When GaAl3Sb2As2 (Cmm2) (+3.6% (001) biaxial strain, out-of-plane dimension fixed) is calculated with LDA, the energy relative to the unstrained cell is 27.32 meV/atom and the mean in-plane stress, positive in tension is 4.468 GPa.